Calculated properties

bcc W(110) on hexagonal SrIn2P2(0001); r2SCAN+rVV10 with HSE06 band edges (remark: this method failed a lab check: a barrier's change between two metals on one substrate); electron barrier height: 0.970 eV; hole barrier height: 0.0321 eV
fcc Pt(100) grown on fcc Th(100); r2SCAN+rVV10; interfacial work of separation: 5.25 J/m2; shortest interatomic distance across the interface: 2.58 Å; contact potential difference V_CPD: 2.17 eV
orthorhombic GeSe(100)/tetragonal CdAs2(110) heterojunction; r2SCAN+rVV10 with HSE06 band edges; ΔE_v (film relative to the substrate): 0.100 eV; ΔE_c (film relative to the substrate): 0.523 eV
Tm6Fe2Cd (Immm); r2SCAN (remark: 4f moments left out); maximum local magnetic moment: 2.33 μ_B; saturation magnetization: 0.12 T; modulus of the electron spin polarization P(E_F): 14 %; lowest energy among non-FM spin configurations, referenced to FM: 11 meV per magnetic atom